Computed values

1. CdAl4P4Se (R3m): M08-HX theoretical band gap 4.38 eV